At the HSE06 at r2SCAN's lattice level, Al at the La position paired with a H interstitial in hexagonal lanthanum sesquioxide (space group #164) (defect charge -1, Cs point symmetry) shows a mean H–La distance over 3 neighbors of the defect H atom in a 70-site cell with one k-point of 2.528 Å and a mean Al–O distance over 4 neighbors of the defect Al atom in a 70-site cell with one k-point of 1.792 Å.